Calculated properties

- hexagonal Re [P6_3/mmc], isolated 1.12 nm thick (0001) slab, 5 atomic layers: RPBE on rescaled r2SCAN geometries density of states at the Fermi level 0.855 states/(eV atom)
- tetragonal Ti2N [P4_2/mnm], phosphorus trapped by the titanium vacancy: RPBE on rescaled r2SCAN geometries (remark: not checked against measurements; the lowest interstitial has a host atom off its site, which may take a high barrier to reach; in the undisturbed crystal it would dissolve less, bind to vacancies more strongly and perhaps move faster) log₁₀ cv for 50% P trapping at 100 °C (cv in vacancies per host atom) -17.6, log₁₀ cv for 50% P trapping at 400 °C (cv in vacancies per host atom) -10.0, log₁₀ cv for 50% P trapping at 800 °C (cv in vacancies per host atom) -6.5
- perovskite SrTiO3 with 1 Pb for Sr in 8 formula units, stress-free, space group R3, pseudocubic axes a ≤ b ≤ c: DFT (LDA) (remark: the same calculation in PBEsol on the r2SCAN+rVV10 structure missed its lab check) electronic dielectric constant along a 6.44, high-frequency relative permittivity ε∞ in the b direction 6.44, optical permittivity ε∞ along c 6.44
- corundum (Al2O3), yttrium–chlorine complex (Y_Al–Cl_O), charge +1: DFT-r2SCAN (remark: such values missed their lab check) O 1s initial-state CLS (binding-energy scale, perfect-crystal reference) of one atom at a distance of 2.1 Å from the defect centre 0.17 eV, initial-state O 1s BE shift vs. pristine bulk (one atom at 2.2 Å from the defect center, lower-valued of 2 distinct environments there) 0.08 eV, O 1s BE(defective) − BE(pristine), initial state only, single atom, higher-valued of 2 kinds of site at 2.2 Å from the defect centre 0.16 eV, O 1s initial-state CLS (binding-energy scale, perfect-crystal reference) of one atom at a distance of 2.3 Å from the defect centre 0.08 eV, O 1s initial-state CLS (binding-energy scale, perfect-crystal reference) of one atom at a distance of 2.7 Å from the defect centre 0.47 eV, O 1s initial-state CLS (binding-energy scale, perfect-crystal reference) of one atom at a distance of 3.1 Å from the defect centre 0.06 eV
- α-quartz GeO2 [P3_121], yttrium–fluorine complex (Y_Ge–F_O), charge -1, spin 1/2, about C1 symmetry, nucleus: Y with 3 O at 2.06 to 2.09 Å and 1 F at 2.16 Å, part of the defect, 3.11 Å from the atom with the most spin: DD-PBE0 on HSE06 geometries (remark: this charge is never the stable one; the isotropic part lacks core polarization) isotropic HFCC of ⁸⁹Y -22.6 MHz, ⁸⁹Y dipolar hyperfine coupling constant T (A∥ = A_iso + 2T) -2.86 MHz
- InAlP2 (P-4m2) with 1.56% of the P sites occupied by O (3.4×10²⁰ cm⁻³), ordered alloy, periodic array of neutral dopants, at the undoped r2SCAN lattice, no spin-orbit coupling: DFT-r2SCAN (remark: not checked against measurements) magnetic moment per dopant atom 1 μ_B, atom-resolved magnetic moment M(O) 0.08 μ_B, magnetic moment on the nearest neighbors of O 0.25 μ_B
- interstitial H near the interface of pseudomorphic Ge on Si(001), 0.0 Å into the Si from interface 1, bonded to 1 Ge + 1 Si at charge +1, bonded to 1 Si at charge -1: DFT-HSE06 (remark: one site in one model; this method missed its lab check) effective correlation energy U for defect charge q = 0 -0.46 eV
- product-side complex on the gas-phase ligand-exchange pathway from RuHCl(CO)3 + AlH3 to RuH2(CO)3 + AlH2Cl, singlet: r2SCAN-D4//ωB97X-D3(BJ) (remark: not checked against measurements) ΔH_298 with respect to the isolated reactants -283.5 kJ/mol
- (-111) facet of monoclinic HfO2 hydroxylated to 2.3 terminal and 2.3 bridging OH sites per nm², band of the O-H stretch of OH bonded to Hf (one mode per cell) at the reacting site before the step O-H* + RuCp2 → O-Ru(C5H5)* + CpH, 1.3 nm² cell: r2SCAN+rVV10 (remark: not checked against measurements) IR intensity per cell with the field normal to the surface 9.8 km/mol
- Si2N2O, recoiling Si atom, sinoite structure, axes c < b < a, bonded to 3 N and 1 O, 200-atom cell at 0 K, kicked along [0.15 0.22 -1], 48° from pointing at a bonded neighbour, on a line that passes 0.8 Å from the N atom 3.1 Å ahead: r2SCAN molecular dynamics (remark: this method missed its lab check in oxides; may depend on what counts as a vacant site) threshold displacement energy for Frenkel pair formation (not necessarily involving the struck atom) 59.0 eV
- loss of one H atom from adsorbed (CH3)2NNH2 to the Ir(111) surface, leaving CH3N(CH2)NH2* and H*, at a chlorine precoverage of 7.8 atoms per nm², 1.03 nm² cell: r2SCAN+rVV10//rev-vdW-DF2 (remark: the same calculation in rev-vdW-DF2 missed its lab check on clean surfaces' barriers; the search may have missed a lower arrangement of the layer; any barrier to entering the layer is left out) ETS − E(gas-phase reactant) -0.80 eV
- amorphous In-Ga-Zn oxide (In:Ga:Zn = 3:1:1), In atom (bonded to 6 O; 3.75 Å from the defect) at an O vacancy with one H 2.2 Å away (charge -1; as H on metal; the missing O was bonded to 4 In; the metals nearest to the vacant site are In at 1.8 Å, In at 2.0 Å, In at 2.4 Å, In at 2.6 Å and In at 3.7 Å): DFT-r2SCAN (remark: not checked against measurements; a learned potential made the glass; it may ionize in a larger cell; metals trap two of the electrons, and in HSE06 such forms are almost never as stable as charge +1; without the cell's charged background, about 0.2 eV higher per unit of positive charge; with the core hole its sign may differ) In 1s binding energy shift without final-state effects, relative to the In average in the defect-free film 0.12 eV, In 1s binding energy shift without final-state effects, relative to the same atom in the absence of the defect 0.06 eV
- B(CH3)3 + SiCl(CH3)3 → BCl(CH3)2 + Si(CH3)4 (gas-phase ligand exchange): ωB97M-V//ωB97X-D3(BJ) (remark: not checked against measurements) enthalpy of activation at 298 K (singlet pathway, from separated reactants) 178.7 kJ/mol
- cubic Mo3Si [Pm-3n], P_i diffusion, under 1 bar each of PH3 and H2, as if the solution stayed dilute and no compound formed: PBEsol + harmonic transition-state theory on rescaled r2SCAN geometries and vibrations (remark: not checked against measurements) log10 permeability in atoms/(m·s) at 100 °C -47.5, log10 permeability in atoms/(m·s) at 400 °C -16.2, log10 permeability in atoms/(m·s) at 800 °C -1.5
- β-Si3N4 [P63/m], Nb on Si's site: DD-RSH-CAM (remark: a further charge may be stable; this method missed its lab check) most positive stable charge 1 e
- amorphous mixed oxide of indium, gallium and zinc in the atomic proportions 1:2:1, Zn atom (bonded to 4 O; 3.47 Å from the defect) at interstitial H (charge +1; as a hydroxyl; nearest metals In at 2.6 Å, Zn at 2.7 Å, In at 2.8 Å, Zn at 2.9 Å and In at 3.0 Å): DFT-r2SCAN (remark: such values missed their lab check; a learned potential made the glass) C_Q (e²qQ/h) of ⁶⁷Zn -24.9 MHz, EFG asymmetry parameter η 0.29
- molybdenite (MoS2) [P6_3/mmc], vacancy–selenium complex (V_S–Se_S), 2H polytype, at the measured lattice, charge 0, atom: S with 3 Mo at 2.36 to 2.37 Å, 3.2 Å from the defect: PBEsol ΔSCF on r2SCAN geometries (remark: such values missed their lab check, which had only other elements) ΔEB(S 2p) relative to the perfect crystal -0.08 eV
- cubic Mo3Al [Pm-3n], boron trapped by the molybdenum vacancy, B next to 11 Mo and 1 Al, one Al atom moved from its own site to a site of Mo: r2SCAN+rVV10 on rescaled r2SCAN geometries (remark: not checked against measurements) interstitial B–vacancy binding energy without zero-point correction (positive = attractive) 3.41 eV, energy released when the vacancy captures an interstitial B atom (positive if exothermic, with r²SCAN zero-point correction) 3.48 eV
- formation of cyclo[C(CH2CH3)CH2CH2CHCH]* and H* from cyclo[C(CH2CH3)CH2CH2CH2CH]* on the Rh(100) facet: r2SCAN+rVV10//rev-vdW-DF2 (remark: the same calculation in rev-vdW-DF2 missed its lab check) forward activation barrier from the adsorbed reactant 0.28 eV, ETS − E(gas-phase reactant) -1.76 eV
- wurtzite AlN, platinum dopant on an aluminum site, charge +1, spin 1, about C3v symmetry, nucleus: Pt with 4 N at 2.03 to 2.05 Å, part of the defect and with the most spin: DD-PBE0 on HSE06 geometries Voronoi spin population of the atom 0.899 electrons
- 4H-SiC, magnesium–gallium complex (Mg_Si–Ga_Si), 4H polytype, charge -1, spin 1, on the hexagonal site of Si and the quasi-cubic site of Si, about C1 symmetry, nucleus: C with 2 Si at 1.81 to 1.82 Å, 1 Ga at 1.98 Å and 1 Mg at 2.11 Å, with the most spin: DD-PBE0 on HSE06 geometries (remark: the ground state is unsure) isotropic ¹³C hyperfine coupling constant 19.3 MHz, dipolar ¹³C hyperfine coupling constant T (A∥ = a_iso + 2T) 24.7 MHz, Voronoi spin population of the atom 0.531 electrons
- elementary step CH2CH2I* + * → C2H4* + I* on Pt(111): optB88-vdW//rev-vdW-DF2 (remark: the same calculation in rev-vdW-DF2 missed its lab check) forward activation barrier from the adsorbed reactant 0.05 eV
- [Hf(C4H5NO4)(OH)2(H2O)3] dissolved in water, dodecahedral, singlet, ligand bound by 1 amine N and 2 carboxyl O; ligand, in any protonation state: iminodiacetate: ωB97M-V/SMD//B3LYP-D4 with no outer waters lowest Hf–O(carboxyl) Wiberg bond index 0.45, highest Hf–O(carboxyl) Wiberg bond order 0.47, Hf–N(amino) WBI 0.30, smallest Hf–O(hydroxide) Wiberg bond index (WBI) 0.75, maximum hafnium–hydroxide bond order (Wiberg) 0.78, Hf–O(H2O) WBI 0.29
- bare β-Mo2N(001), ordered monolayer of the thiol C4H10S (R-SH → RS* + ½ H2, R = butyl), 5.54 molecules per nm², 1 per cell: optB88-vdW on rev-vdW-DF2 geometries (remark: not checked against measurements; r2SCAN+rVV10's magnetism here may be an artefact; the uncoated surface has a lower, rebuilt form) reaction energy per molecule relative to the uncoated surface and gas-phase molecules (negative = favorable) -2.36 eV